DFT results

Ga2GeTe (I-42d), +3% biaxial strain in the (001) plane / DFT-r2SCAN / unit-cell edge length a 6.141 angstrom / unit-cell edge length c 11.63 angstrom / volumetric mass density 5.146 g/cm3 / ⟨d$_{NN}$⟩ 2.542 angstrom / shortest bond length from Ga to its first coordination sphere 2.462 angstrom / d$_{max}$ from Ga to its first coordination shell 2.782 angstrom
Zr$_{3}$Au$_{2}$Cd (P4/mmm), at the lattice parameters of Zr$_{3}$Au$_{2}$In / DFT-r2SCAN / ρ$_{0λ}$ along c 11.33 10⁻¹⁶ Ω m²
B$_{4}$CO$_{4}$ (I-4) / GW (G0W0 from HSE06) / theoretical E$_{gap}$ 8.25 eV
PdIn$_{2}$ (Fm-3m) / DFT-HSE06 / near-Fermi-level density of states (DOS, window half-width ≈ 0.2 eV) 0.328 states/eV per atom / mean magnitude of the group velocity on the Fermi surface 13.57 10⁵ m/s / Voigt–Reuss–Hill shear modulus 26.75 GPa / Young's modulus E in the Hill approximation 72.68 GPa / C$_{11}$ 119.8 GPa / C$_{12}$ 68.59 GPa
Y$_{6}$C$_{2}$NO$_{3}$ (C2/m) / DFT-HSE06 / near-Fermi-level density of states (DOS, window half-width ≈ 0.4 eV) 0.121 states/eV per atom
CdCN2 (R-3m), +1.5% uniaxial strain along [11-20], other dimensions held / DFT-PBEsol / static dielectric constant 12.7
LuGeS (P4/nmm) / r2SCAN+SOC / volume 19.6 A^3/atom
cubic zirconia (Fm-3m) / DFT-PBEsol / bulk elastic modulus 254 GPa [measured: ZrO2 (cubic, Fm-3m): bulk modulus = 239 GPa (film, nanostructure, nanocrystalline, 5-10 nm grains, stabilizer-free, derived from indentation, nanoindentation)]